Task: estimate the PET-OMat-S (machine-learned potential) result for LiNbCoAl (space group F-43m) (-0.8% uniaxial strain along [110]).
Answer: strain energy 0.649 meV/atom and uniaxial stress (tension positive) -1.892 GPa

Task: estimate the PBEsol result for B₃Al₃As₂Sb₄ (space group P3m1) (remark: without LO-TO splitting).
Answer: ω_max(Γ) 597 cm-1

Task: estimate the PBEsol+D3(BJ) result for CS₂ (space group Pnma) (P = 2 GPa).
Answer: computed E_gap 1.91 eV

Q: What does PBEsol give for Ni₂Mn (space group C2/m) (+1.5% strain applied along the [010] axis)?
A: The density of electronic states g(E) within roughly 0.4 eV on either side of the Fermi level is 1.171 states/eV per atom, the highest spin moment of any atom is 2.765 Bohr magnetons, the strain energy is 1.437 meV/atom and the uniaxial stress (tension positive) is 3.006 GPa.

Task: estimate the vdW-DF2 result for RuMn₅ (space group Amm2).
Answer: formation enthalpy 0.03 eV/atom

Q: What does PET-OMat-S (machine-learned potential) give for Ir₃Fe (space group Pm3̄m) (remark: not the ground state)?
A: The compression modulus is 150 GPa.

Task: estimate the r²SCAN result for InRh₂Pu₂ (space group P4/mbm) (+1.5% shear, axes [110] and [001]).
Answer: density of electronic states g(E) within roughly 0.2 eV on either side of the Fermi level 1.347 states/eV per atom, near-E_F spin polarization 70.42 % and highest spin moment of any atom 4.959 Bohr magnetons

Task: estimate the SevenNet-0 (machine-learned potential) result for CrRuCo4Al2 (space group R-3m).
Answer: stiffness matrix element C44 41.54 GPa, Poisson's ratio (Voigt–Reuss–Hill average) 0.396, polycrystalline longitudinal sound velocity 6.032 km/s, speed of sound (shear waves, polycrystal) 2.506 km/s and elastic Debye temperature θ_D 369.9 K

Task: estimate the PET-MAD-S 1.6 (machine-learned potential) result for Rb2TaBr6 (space group Fm-3m).
Answer: G_H 7.35 GPa, VRH-averaged elastic modulus E 18.70 GPa, stiffness matrix element C11 19.71 GPa, stiffness matrix element C12 10.63 GPa, stiffness matrix element C44 10.16 GPa and Poisson's ratio (Voigt–Reuss–Hill average) 0.272

Q: What does N12 give for Al₂Rh₄FeCd (space group P4/mmm)?
A: The magnetization M is 0.54 Bohr magnetons per atom.

Task: estimate the PBEsol result for Hf₅Ge₃ (space group P6₃/mcm) ((0001) in-plane biaxial strain of -1.5%).
Answer: atomic volume 18.1 Å^3/atom

Q: What does LAK give for PtHfSSe₃ (space group Cm)?
A: The CBM effective mass is 0.50 m0.

Q: What does MS-PBEl give for Sc2Ni3MnGe4 (space group P-4m2)?
A: The density of electronic states g(E) within roughly 0.2 eV on either side of the Fermi level is 0.520 states/eV per atom, the near-E_F spin polarization is 4.27 % and the highest spin moment of any atom is 2.680 Bohr magnetons.

Task: estimate the PBEsol result for CsPH (space group C2/m).
Answer: speed of sound (shear waves, polycrystal) 1.349 km/s and elastic Debye temperature θ_D 151.6 K

Task: estimate the rMS-RPBEl result for RbNa2TcO4 (space group I-4).
Answer: CBM effective mass 2.91 m0

Task: estimate the PBEsol result for GaRhCr₃V₃ (space group R3).
Answer: atomic volume 12.6 Å^3/atom